DFT results

According to PBE+D3, an O dopant on a F site in LiF2H in R-3m (1 in every 16 substituted) has a substitution energy of 3.97 eV. At the MACE-MPA-0 (machine-learned potential) level, In substituting for Si (site 2 of 5) in Si5C2Ge3 in Cm (1 in 15) shows a substitution energy of -0.37 eV. At the DFT-PBEsol level, Ti substituting for Sc in ScIn3O6 in R3 (1 in 4) shows a substitution energy of 1.63 eV. At the DFT-PBEsol level, a Sb dopant on a Zr site in a sheet of TiZrNTe2 (1 in every 7 substituted) shows a substitution energy of 4.82 eV. According to BLYP+D3, a Sn dopant on an As site (site 1 of 2) in Na2LiGaAs2 in Cmce (1 in every 8 substituted) (remark: doubtful: it includes the strain energy of another functional's geometry) has a substitution energy of 1.88 eV. According to DFT-PBE, Ru substituting for Mo (site 1 of 2) in MoN in P63/mmc (1 in 16) has a substitution energy of 2.47 eV. According to WC, a Ni dopant on a Ru site in ruthenium diboride in Pmmn (1 in every 8 substituted) (remark: doubtful: it includes the strain energy of another functional's geometry) has a substitution energy of 1.40 eV. At the DFT-r2SCAN level, a vanadium dopant on a Zr site in ordered Hf0.5Zr0.5N in P-6m2 (1 in every 9 substituted) shows a substitution energy of 2.19 eV.